Simulation summary

Cs2SiF6 [Fm-3m] was studied in AM05, where its CBM effective mass equals 0.51 m0. ordered SbOBr<sub>0.5</sub>I<sub>0.5</sub> [P4mm] was studied in RPBE+D3, where its CBM effective mass equals 0.38 m0. ordered MoS<sub>0.75</sub>Se<sub>1.25</sub> [Pm] was studied in GLLB-SC, where its CBM effective mass equals 0.61 m0. Within DFT-r2SCAN, Mg<sub>2</sub>SnS<sub>3</sub> [Immm] (remark: doubtful) is found to have a CBM effective mass of 0.28 m0. Within DFT (LDA), ordered W<sub>0.25</sub>Mo<sub>0.75</sub>Te<sub>0.25</sub>SSe<sub>0.75</sub> [Pm] (remark: doubtful) is found to have a CBM effective mass of 0.60 m0. Within DFT-r2SCAN, ordered In<sub>0.375</sub>Al<sub>0.5</sub>Ga<sub>0.125</sub>As [Amm2] is found to have a CBM effective mass of 0.11 m0. ordered Cs<sub>0.5</sub>K<sub>1.5</sub>PO<sub>3</sub>F [Pmn2<sub>1</sub>] was studied in DFT-PBEsol, where its CBM effective mass equals 0.51 m0. Within LDA+U, Ba<sub>2</sub>CaPbTi<sub>4</sub>O<sub>12</sub> [I4/mmm] is found to have a CBM effective mass of 0.62 m0. Within DFT (LDA), ordered Ge<sub>0.25</sub>Sn<sub>0.25</sub>Si<sub>0.5</sub>O<sub>2</sub> [Pmmm] is found to have a CBM effective mass of 0.33 m0. A sheet of ordered W<sub>0.5</sub>Mo<sub>0.5</sub>Se<sub>1.5</sub>Te<sub>0.5</sub> [Pmn2<sub>1</sub>] (2 monolayers) was studied in rev-vdW-DF2 (remark: doubtful), where its CBM effective mass equals 0.55 m0. Within PBE+D3(BJ), Ge<sub>2</sub>SiP<sub>3</sub> [Cm] (remark: doubtful: the gap is so narrow that the bands may be inverted) is found to have a CBM effective mass of 0.27 m0. Within r2SCAN+SOC, Cu<sub>2</sub>WP<sub>2</sub>Cl<sub>2</sub> [Fmm2] is found to have a CBM effective mass of 1.23 m0. Within r2SCAN+rVV10, BiSb<sub>5</sub>Se<sub>2</sub>Te<sub>7</sub> [Cm] (remark: doubtful: the gap is so narrow that the bands may be inverted) is found to have a CBM effective mass of 0.16 m0. ScAsSe<sub>2</sub>Te [R3m] was studied in PBE+D3(BJ) (remark: doubtful: the gap is so narrow that the bands may be inverted), where its CBM effective mass equals 0.58 m0. Within PW91, Hf<sub>2</sub>SnS<sub>6</sub> [C2/m] (remark: doubtful) is found to have a CBM effective mass of 0.61 m0. ordered CuCl<sub>0.5</sub>Br<sub>0.5</sub> [Pmc2<sub>1</sub>] was studied in DFT (LDA), where its CBM effective mass equals 0.14 m0. Within DFT-PBE, ordered Mg<sub>7</sub>Si<sub>0.5</sub>Ge<sub>0.5</sub>N<sub>6</sub> [I222] is found to have a CBM effective mass of 0.20 m0. Bi<sub>2</sub>LaFeO<sub>6</sub> [R3] was studied in DFT-PBE (remark: doubtful), where its CBM effective mass equals 4.41 m0. Within r2SCAN+rVV10, a sheet of r-BN [R3m] (4 layers) is found to have a CBM effective mass of 0.47 m0. Sb2S3 [R-3m] was studied in PBE+D3(BJ) (remark: doubtful: the gap is so narrow that the bands may be inverted), where its CBM effective mass equals 0.17 m0. ordered PbMo<sub>0.5</sub>W<sub>0.5</sub>O<sub>4</sub> [I-4] was studied in DFT-r2SCAN, where its CBM effective mass equals 1.15 m0. Within WC, ScIn<sub>3</sub>O<sub>6</sub> [R3] is found to have a CBM effective mass of 0.27 m0. Within vdW-DF-C09, YGe<sub>2</sub>TaO<sub>8</sub> [I-4] is found to have a CBM effective mass of 1.15 m0. Within GLLB-SC, GaBSbP [I2<sub>1</sub>2<sub>1</sub>2<sub>1</sub>] (remark: doubtful: the gap is so narrow that the bands may be inverted) is found to have a CBM effective mass of 0.29 m0. Within optB88-vdW, a sheet of Sn5S7Se3 [Cm] (2 layers) (remark: doubtful) is found to have a CBM effective mass of 0.36 m0. Within PBE+D3(BJ), ordered Cs<sub>2</sub>SiAs<sub>0.5</sub>P<sub>1.5</sub> [Cm] is found to have a CBM effective mass of 0.55 m0. ScGaAl<sub>2</sub>O<sub>6</sub> [R3] was studied in PW91, where its CBM effective mass equals 0.49 m0. Sb<sub>2</sub>S<sub>2</sub>Te [Cm] was studied in PBE+D3(BJ), where its CBM effective mass equals 0.30 m0. Y3ScIn4O12 [R3] was studied in DFT-PBE, where its CBM effective mass equals 0.39 m0. ordered In<sub>0.5</sub>Ga<sub>0.5</sub>AlO<sub>3</sub> [Cm] was studied in DFT-PBEsol, where its CBM effective mass equals 0.29 m0. GeSb<sub>2</sub>Se<sub>2</sub>Te<sub>2</sub> [R3m] was studied in DFT-r2SCAN (remark: doubtful), where its CBM effective mass equals 0.18 m0. Within DFT-PBEsol, Sc2AlIn3N6 [P2/m] is found to have a CBM effective mass of 0.14 m0.